diffusion of the pair of substitutional S and a vacancy on Al sites along the Σ11 (113)[1-10] symmetric tilt grain boundary in L12 Al3Sc
functional: RPBE
remark: not checked against measurements
segregation energy of the defect from the Al3Sc lattice interior (negative = trapped at the boundary): -0.76 eV